Calculated properties

1. La2NiTiO6 [P21/c]: r2SCAN+U (remark: without scattering by spins) lattice thermal conductivity along a at 300 K by the Boltzmann equation in r2SCAN+U 4.52 W/(m K), lattice thermal conductivity along b at 300 K by the Boltzmann equation in r2SCAN+U 3.77 W/(m K), lattice thermal conductivity along c at 300 K by the Boltzmann equation in r2SCAN+U 4.46 W/(m K), lattice thermal conductivity in its best direction at 300 K by the Boltzmann equation in r2SCAN+U 4.53 W/(m K), mean lattice thermal conductivity with one isotope of each element at 300 K by the Boltzmann equation in r2SCAN+U 4.23 W/(m K)
2. Mn5O8 [C2/m]: r2SCAN+U (remark: without scattering by spins) lattice thermal conductivity along a at 300 K by the Boltzmann equation in r2SCAN+U 10.89 W/(m K), lattice thermal conductivity along b at 300 K by the Boltzmann equation in r2SCAN+U 15.11 W/(m K), lattice thermal conductivity along c at 300 K by the Boltzmann equation in r2SCAN+U 16.39 W/(m K), lattice thermal conductivity in its best direction at 300 K by the Boltzmann equation in r2SCAN+U 16.48 W/(m K), mean lattice thermal conductivity with one isotope of each element at 300 K by the Boltzmann equation in r2SCAN+U 13.74 W/(m K)
3. trigonal Ga4V2O9 [P-3c1]: r2SCAN+U (remark: without scattering by spins) lattice thermal conductivity along a at 300 K by the Boltzmann equation in r2SCAN+U 4.78 W/(m K), lattice thermal conductivity along b at 300 K by the Boltzmann equation in r2SCAN+U 4.78 W/(m K), lattice thermal conductivity along c at 300 K by the Boltzmann equation in r2SCAN+U 7.78 W/(m K), lattice thermal conductivity in its best direction at 300 K by the Boltzmann equation in r2SCAN+U 7.78 W/(m K), mean lattice thermal conductivity with one isotope of each element at 300 K by the Boltzmann equation in r2SCAN+U 5.83 W/(m K)
4. popovite (Cu5O2(AsO4)2): r2SCAN+U (remark: without scattering by spins) lattice thermal conductivity along a at 300 K by the Boltzmann equation in r2SCAN+U 3.63 W/(m K), lattice thermal conductivity along b at 300 K by the Boltzmann equation in r2SCAN+U 2.76 W/(m K), lattice thermal conductivity along c at 300 K by the Boltzmann equation in r2SCAN+U 2.52 W/(m K), lattice thermal conductivity in its best direction at 300 K by the Boltzmann equation in r2SCAN+U 4.17 W/(m K), mean lattice thermal conductivity with one isotope of each element at 300 K by the Boltzmann equation in r2SCAN+U 2.84 W/(m K)
5. monoclinic Li4Cr5Ti3O16 [Cm]: r2SCAN+U (remark: without scattering by spins) lattice thermal conductivity along a at 300 K by the Boltzmann equation in r2SCAN+U 4.45 W/(m K), lattice thermal conductivity along b at 300 K by the Boltzmann equation in r2SCAN+U 4.90 W/(m K), lattice thermal conductivity along c at 300 K by the Boltzmann equation in r2SCAN+U 5.08 W/(m K), lattice thermal conductivity in its best direction at 300 K by the Boltzmann equation in r2SCAN+U 5.09 W/(m K), mean lattice thermal conductivity with one isotope of each element at 300 K by the Boltzmann equation in r2SCAN+U 4.83 W/(m K)
6. CuMoO4-III [P-1]: r2SCAN+U (remark: without scattering by spins) lattice thermal conductivity along a at 300 K by the Boltzmann equation in r2SCAN+U 5.05 W/(m K), lattice thermal conductivity along b at 300 K by the Boltzmann equation in r2SCAN+U 6.75 W/(m K), lattice thermal conductivity along c at 300 K by the Boltzmann equation in r2SCAN+U 4.65 W/(m K), lattice thermal conductivity in its best direction at 300 K by the Boltzmann equation in r2SCAN+U 8.27 W/(m K), mean lattice thermal conductivity with one isotope of each element at 300 K by the Boltzmann equation in r2SCAN+U 5.81 W/(m K)
7. monoclinic MnZr2O6 [C2/m]: r2SCAN+U (remark: without scattering by spins) lattice thermal conductivity along a at 300 K by the Boltzmann equation in r2SCAN+U 15.54 W/(m K), lattice thermal conductivity along b at 300 K by the Boltzmann equation in r2SCAN+U 16.74 W/(m K), lattice thermal conductivity along c at 300 K by the Boltzmann equation in r2SCAN+U 12.96 W/(m K), lattice thermal conductivity in its best direction at 300 K by the Boltzmann equation in r2SCAN+U 16.74 W/(m K), mean lattice thermal conductivity with one isotope of each element at 300 K by the Boltzmann equation in r2SCAN+U 14.94 W/(m K)
8. trigonal Ag2CrO2 [P-3m1]: r2SCAN+U (remark: without scattering by electrons or spins; metallic, and in good metals electrons carry most of the heat; the lattice part leaves out scattering by electrons, so may be too high) lattice thermal conductivity along a at 300 K by the Boltzmann equation in r2SCAN+U 21.42 W/(m K), lattice thermal conductivity along b at 300 K by the Boltzmann equation in r2SCAN+U 21.42 W/(m K), lattice thermal conductivity along c at 300 K by the Boltzmann equation in r2SCAN+U 3.70 W/(m K), lattice thermal conductivity in its best direction at 300 K by the Boltzmann equation in r2SCAN+U 21.42 W/(m K), mean lattice thermal conductivity with one isotope of each element at 300 K by the Boltzmann equation in r2SCAN+U 15.72 W/(m K)
9. monoclinic Na2CuFeO4 [P2/m]: r2SCAN+U (remark: without scattering by spins) lattice thermal conductivity along a at 300 K by the Boltzmann equation in r2SCAN+U 15.17 W/(m K), lattice thermal conductivity along b at 300 K by the Boltzmann equation in r2SCAN+U 16.25 W/(m K), lattice thermal conductivity along c at 300 K by the Boltzmann equation in r2SCAN+U 8.67 W/(m K), lattice thermal conductivity in its best direction at 300 K by the Boltzmann equation in r2SCAN+U 16.25 W/(m K), mean lattice thermal conductivity with one isotope of each element at 300 K by the Boltzmann equation in r2SCAN+U 13.16 W/(m K)
10. triclinic La3Mo2O10 [P1]: r2SCAN+U (remark: without scattering by spins) lattice thermal conductivity along a at 300 K by the Boltzmann equation in r2SCAN+U 2.60 W/(m K), lattice thermal conductivity along b at 300 K by the Boltzmann equation in r2SCAN+U 2.25 W/(m K), lattice thermal conductivity along c at 300 K by the Boltzmann equation in r2SCAN+U 2.16 W/(m K), lattice thermal conductivity in its best direction at 300 K by the Boltzmann equation in r2SCAN+U 2.65 W/(m K), mean lattice thermal conductivity with one isotope of each element at 300 K by the Boltzmann equation in r2SCAN+U 2.28 W/(m K)
11. triclinic CuMg4O2(AsO4)2 [P-1]: r2SCAN+U (remark: without scattering by spins) lattice thermal conductivity along a at 300 K by the Boltzmann equation in r2SCAN+U 7.22 W/(m K), lattice thermal conductivity along b at 300 K by the Boltzmann equation in r2SCAN+U 7.52 W/(m K), lattice thermal conductivity along c at 300 K by the Boltzmann equation in r2SCAN+U 6.57 W/(m K), lattice thermal conductivity in its best direction at 300 K by the Boltzmann equation in r2SCAN+U 8.69 W/(m K), mean lattice thermal conductivity with one isotope of each element at 300 K by the Boltzmann equation in r2SCAN+U 6.94 W/(m K)
12. tetragonal CaAg2O4 [I41/a]: r2SCAN+U lattice thermal conductivity along a at 300 K by the Boltzmann equation in r2SCAN+U 10.93 W/(m K), lattice thermal conductivity along b at 300 K by the Boltzmann equation in r2SCAN+U 10.93 W/(m K), lattice thermal conductivity along c at 300 K by the Boltzmann equation in r2SCAN+U 12.25 W/(m K), lattice thermal conductivity in its best direction at 300 K by the Boltzmann equation in r2SCAN+U 12.25 W/(m K), free path beyond which half of the heat is carried at 300 K by the Boltzmann equation in r2SCAN+U 51.2 nm, mean lattice thermal conductivity with one isotope of each element at 300 K by the Boltzmann equation in r2SCAN+U 11.47 W/(m K)
13. Fe2O3 [Ia-3]: r2SCAN+U (remark: without scattering by spins) lattice thermal conductivity along a at 300 K by the Boltzmann equation in r2SCAN+U 10.28 W/(m K), lattice thermal conductivity along b at 300 K by the Boltzmann equation in r2SCAN+U 10.28 W/(m K), lattice thermal conductivity along c at 300 K by the Boltzmann equation in r2SCAN+U 10.28 W/(m K), lattice thermal conductivity in its best direction at 300 K by the Boltzmann equation in r2SCAN+U 10.28 W/(m K), mean lattice thermal conductivity with one isotope of each element at 300 K by the Boltzmann equation in r2SCAN+U 10.35 W/(m K); vs measured: Fe2O3 (haematite, R-3c): thermal conductivity 12.1 W/(m K) (single crystal, along c, 298 K); Fe2O3 (hematite, R-3c): thermal conductivity 14.7 W/(m K) (in the basal plane, 298 K)
14. orthorhombic Y3CoO6 [Cmc21]: r2SCAN+U (remark: without scattering by spins) lattice thermal conductivity along a at 300 K by the Boltzmann equation in r2SCAN+U 3.27 W/(m K), lattice thermal conductivity along b at 300 K by the Boltzmann equation in r2SCAN+U 2.96 W/(m K), lattice thermal conductivity along c at 300 K by the Boltzmann equation in r2SCAN+U 5.11 W/(m K), lattice thermal conductivity in its best direction at 300 K by the Boltzmann equation in r2SCAN+U 5.11 W/(m K), mean lattice thermal conductivity with one isotope of each element at 300 K by the Boltzmann equation in r2SCAN+U 3.78 W/(m K)
15. cubic MgMo2O4 [Fd-3m]: r2SCAN+U (remark: without scattering by spins) lattice thermal conductivity along a at 300 K by the Boltzmann equation in r2SCAN+U 30.70 W/(m K), lattice thermal conductivity along b at 300 K by the Boltzmann equation in r2SCAN+U 30.70 W/(m K), lattice thermal conductivity along c at 300 K by the Boltzmann equation in r2SCAN+U 30.70 W/(m K), lattice thermal conductivity in its best direction at 300 K by the Boltzmann equation in r2SCAN+U 30.70 W/(m K), mean lattice thermal conductivity with one isotope of each element at 300 K by the Boltzmann equation in r2SCAN+U 33.25 W/(m K)
16. Ti2V4O9 [P-3c1]: r2SCAN+U (remark: without scattering by spins) lattice thermal conductivity along a at 300 K by the Boltzmann equation in r2SCAN+U 15.48 W/(m K), lattice thermal conductivity along b at 300 K by the Boltzmann equation in r2SCAN+U 15.48 W/(m K), lattice thermal conductivity along c at 300 K by the Boltzmann equation in r2SCAN+U 14.14 W/(m K), lattice thermal conductivity in its best direction at 300 K by the Boltzmann equation in r2SCAN+U 15.48 W/(m K), mean lattice thermal conductivity with one isotope of each element at 300 K by the Boltzmann equation in r2SCAN+U 15.23 W/(m K)
17. NaCrGe2O6 pyroxene: r2SCAN+U (remark: without scattering by spins) lattice thermal conductivity along a at 300 K by the Boltzmann equation in r2SCAN+U 3.71 W/(m K), lattice thermal conductivity along b at 300 K by the Boltzmann equation in r2SCAN+U 3.99 W/(m K), lattice thermal conductivity along c at 300 K by the Boltzmann equation in r2SCAN+U 5.63 W/(m K), lattice thermal conductivity in its best direction at 300 K by the Boltzmann equation in r2SCAN+U 5.69 W/(m K), mean lattice thermal conductivity with one isotope of each element at 300 K by the Boltzmann equation in r2SCAN+U 4.47 W/(m K)
18. tetragonal Sr2MnHfO6 [I4/m]: r2SCAN+U (remark: without scattering by spins) lattice thermal conductivity along a at 300 K by the Boltzmann equation in r2SCAN+U 3.98 W/(m K), lattice thermal conductivity along b at 300 K by the Boltzmann equation in r2SCAN+U 3.98 W/(m K), lattice thermal conductivity along c at 300 K by the Boltzmann equation in r2SCAN+U 4.39 W/(m K), lattice thermal conductivity in its best direction at 300 K by the Boltzmann equation in r2SCAN+U 4.39 W/(m K), mean lattice thermal conductivity with one isotope of each element at 300 K by the Boltzmann equation in r2SCAN+U 4.12 W/(m K)
19. monoclinic Li3Cr2VO6 [C2/m]: r2SCAN+U (remark: without scattering by spins) lattice thermal conductivity along a at 300 K by the Boltzmann equation in r2SCAN+U 9.94 W/(m K), lattice thermal conductivity along b at 300 K by the Boltzmann equation in r2SCAN+U 16.01 W/(m K), lattice thermal conductivity along c at 300 K by the Boltzmann equation in r2SCAN+U 7.99 W/(m K), lattice thermal conductivity in its best direction at 300 K by the Boltzmann equation in r2SCAN+U 16.01 W/(m K), mean lattice thermal conductivity with one isotope of each element at 300 K by the Boltzmann equation in r2SCAN+U 11.99 W/(m K)
20. triclinic copper(II) tungstate [P-1]: r2SCAN+U (remark: without scattering by spins) lattice thermal conductivity along a at 300 K by the Boltzmann equation in r2SCAN+U 5.48 W/(m K), lattice thermal conductivity along b at 300 K by the Boltzmann equation in r2SCAN+U 8.47 W/(m K), lattice thermal conductivity along c at 300 K by the Boltzmann equation in r2SCAN+U 4.71 W/(m K), lattice thermal conductivity in its best direction at 300 K by the Boltzmann equation in r2SCAN+U 9.35 W/(m K), mean lattice thermal conductivity with one isotope of each element at 300 K by the Boltzmann equation in r2SCAN+U 6.47 W/(m K)
21. monoclinic Ca2TaMoO6 [P21/m]: r2SCAN+U (remark: without scattering by spins) lattice thermal conductivity along a at 300 K by the Boltzmann equation in r2SCAN+U 5.28 W/(m K), lattice thermal conductivity along b at 300 K by the Boltzmann equation in r2SCAN+U 5.56 W/(m K), lattice thermal conductivity along c at 300 K by the Boltzmann equation in r2SCAN+U 5.24 W/(m K), lattice thermal conductivity in its best direction at 300 K by the Boltzmann equation in r2SCAN+U 5.56 W/(m K), mean lattice thermal conductivity with one isotope of each element at 300 K by the Boltzmann equation in r2SCAN+U 5.39 W/(m K)
22. Gd2W4O15 [P21/c]: r2SCAN+U (remark: without scattering by spins) lattice thermal conductivity along a at 300 K by the Boltzmann equation in r2SCAN+U 1.17 W/(m K), lattice thermal conductivity along b at 300 K by the Boltzmann equation in r2SCAN+U 1.14 W/(m K), lattice thermal conductivity along c at 300 K by the Boltzmann equation in r2SCAN+U 0.83 W/(m K), lattice thermal conductivity in its best direction at 300 K by the Boltzmann equation in r2SCAN+U 1.17 W/(m K), mean lattice thermal conductivity with one isotope of each element at 300 K by the Boltzmann equation in r2SCAN+U 1.04 W/(m K)
23. orthorhombic Mn2SiO4 (manganese(II) orthosilicate) [Pnma]: r2SCAN+U (remark: without scattering by spins) lattice thermal conductivity along a at 300 K by the Boltzmann equation in r2SCAN+U 2.36 W/(m K), lattice thermal conductivity along b at 300 K by the Boltzmann equation in r2SCAN+U 4.40 W/(m K), lattice thermal conductivity along c at 300 K by the Boltzmann equation in r2SCAN+U 4.80 W/(m K), lattice thermal conductivity in its best direction at 300 K by the Boltzmann equation in r2SCAN+U 4.80 W/(m K), mean lattice thermal conductivity with one isotope of each element at 300 K by the Boltzmann equation in r2SCAN+U 3.88 W/(m K)
24. triclinic Ba6YMn(BO3)6 [P-1]: r2SCAN+U (remark: without scattering by spins) lattice thermal conductivity along a at 300 K by the Boltzmann equation in r2SCAN+U 2.14 W/(m K), lattice thermal conductivity along b at 300 K by the Boltzmann equation in r2SCAN+U 2.20 W/(m K), lattice thermal conductivity along c at 300 K by the Boltzmann equation in r2SCAN+U 2.13 W/(m K), lattice thermal conductivity in its best direction at 300 K by the Boltzmann equation in r2SCAN+U 2.41 W/(m K), mean lattice thermal conductivity with one isotope of each element at 300 K by the Boltzmann equation in r2SCAN+U 2.22 W/(m K)
25. SrCuF4 [I4/mcm]: r2SCAN+U (remark: without scattering by spins) lattice thermal conductivity along a at 300 K by the Boltzmann equation in r2SCAN+U 3.28 W/(m K), lattice thermal conductivity along b at 300 K by the Boltzmann equation in r2SCAN+U 3.28 W/(m K), lattice thermal conductivity along c at 300 K by the Boltzmann equation in r2SCAN+U 3.34 W/(m K), lattice thermal conductivity in its best direction at 300 K by the Boltzmann equation in r2SCAN+U 3.34 W/(m K), mean lattice thermal conductivity with one isotope of each element at 300 K by the Boltzmann equation in r2SCAN+U 3.30 W/(m K)
26. monoclinic NaMnSi2O6 [C2/c]: r2SCAN+U (remark: without scattering by spins) lattice thermal conductivity along a at 300 K by the Boltzmann equation in r2SCAN+U 7.00 W/(m K), lattice thermal conductivity along b at 300 K by the Boltzmann equation in r2SCAN+U 7.34 W/(m K), lattice thermal conductivity along c at 300 K by the Boltzmann equation in r2SCAN+U 10.24 W/(m K), lattice thermal conductivity in its best direction at 300 K by the Boltzmann equation in r2SCAN+U 10.32 W/(m K), mean lattice thermal conductivity with one isotope of each element at 300 K by the Boltzmann equation in r2SCAN+U 8.03 W/(m K)
27. triclinic PtVO3 [P-1]: r2SCAN+U (remark: without scattering by spins) lattice thermal conductivity along a at 300 K by the Boltzmann equation in r2SCAN+U 9.83 W/(m K), lattice thermal conductivity along b at 300 K by the Boltzmann equation in r2SCAN+U 4.75 W/(m K), lattice thermal conductivity along c at 300 K by the Boltzmann equation in r2SCAN+U 7.78 W/(m K), lattice thermal conductivity in its best direction at 300 K by the Boltzmann equation in r2SCAN+U 11.46 W/(m K), mean lattice thermal conductivity with one isotope of each element at 300 K by the Boltzmann equation in r2SCAN+U 8.63 W/(m K)
28. La5V2O12 [C2]: r2SCAN+U (remark: without scattering by spins) lattice thermal conductivity along a at 300 K by the Boltzmann equation in r2SCAN+U 2.50 W/(m K), lattice thermal conductivity along b at 300 K by the Boltzmann equation in r2SCAN+U 2.39 W/(m K), lattice thermal conductivity along c at 300 K by the Boltzmann equation in r2SCAN+U 2.01 W/(m K), lattice thermal conductivity in its best direction at 300 K by the Boltzmann equation in r2SCAN+U 2.65 W/(m K), mean lattice thermal conductivity with one isotope of each element at 300 K by the Boltzmann equation in r2SCAN+U 2.34 W/(m K)
29. Mn3(BO3)2 [Pnnm]: r2SCAN+U (remark: without scattering by spins) lattice thermal conductivity along a at 300 K by the Boltzmann equation in r2SCAN+U 4.25 W/(m K), lattice thermal conductivity along b at 300 K by the Boltzmann equation in r2SCAN+U 4.41 W/(m K), lattice thermal conductivity along c at 300 K by the Boltzmann equation in r2SCAN+U 3.98 W/(m K), lattice thermal conductivity in its best direction at 300 K by the Boltzmann equation in r2SCAN+U 4.41 W/(m K), mean lattice thermal conductivity with one isotope of each element at 300 K by the Boltzmann equation in r2SCAN+U 4.34 W/(m K)
30. rhombohedral MoF3 (molybdenum trifluoride) [R-3c]: r2SCAN+U (remark: without scattering by spins) lattice thermal conductivity along a at 300 K by the Boltzmann equation in r2SCAN+U 7.32 W/(m K), lattice thermal conductivity along b at 300 K by the Boltzmann equation in r2SCAN+U 7.32 W/(m K), lattice thermal conductivity along c at 300 K by the Boltzmann equation in r2SCAN+U 12.78 W/(m K), lattice thermal conductivity in its best direction at 300 K by the Boltzmann equation in r2SCAN+U 12.78 W/(m K), mean lattice thermal conductivity with one isotope of each element at 300 K by the Boltzmann equation in r2SCAN+U 9.21 W/(m K)
31. orthorhombic Rh2TeO6 [Pnnm]: r2SCAN+U lattice thermal conductivity along a at 300 K by the Boltzmann equation in r2SCAN+U 27.15 W/(m K), lattice thermal conductivity along b at 300 K by the Boltzmann equation in r2SCAN+U 31.92 W/(m K), lattice thermal conductivity along c at 300 K by the Boltzmann equation in r2SCAN+U 40.44 W/(m K), lattice thermal conductivity in its best direction at 300 K by the Boltzmann equation in r2SCAN+U 40.44 W/(m K), free path beyond which half of the heat is carried at 300 K by the Boltzmann equation in r2SCAN+U 87.0 nm, mean lattice thermal conductivity with one isotope of each element at 300 K by the Boltzmann equation in r2SCAN+U 33.74 W/(m K)
32. trigonal Ni4B2S6O25 [P-3]: r2SCAN+U (remark: without scattering by spins) lattice thermal conductivity along a at 300 K by the Boltzmann equation in r2SCAN+U 4.19 W/(m K), lattice thermal conductivity along b at 300 K by the Boltzmann equation in r2SCAN+U 4.19 W/(m K), lattice thermal conductivity along c at 300 K by the Boltzmann equation in r2SCAN+U 4.20 W/(m K), lattice thermal conductivity in its best direction at 300 K by the Boltzmann equation in r2SCAN+U 4.20 W/(m K), mean lattice thermal conductivity with one isotope of each element at 300 K by the Boltzmann equation in r2SCAN+U 4.21 W/(m K)